Simulation summary

Task: estimate the r2SCAN result for an O atom (bonded to 3 In and 1 Zn; 2.79 Å from the defect) at interstitial H (charge -1; as a hydroxyl; nearest metals Ga at 2.5 Å, In at 2.6 Å, In at 2.8 Å, In at 2.8 Å and In at 3.1 Å) in amorphous InGaZnO4 of low density (5.24 g/cm³) (remark: such values missed their lab check; a learned potential made the glass; metals trap two of the electrons, and in HSE06 such forms are almost never as stable as charge +1).
Answer: NQCC C_Q for ¹⁷O 2.68 MHz and EFG tensor asymmetry 0.44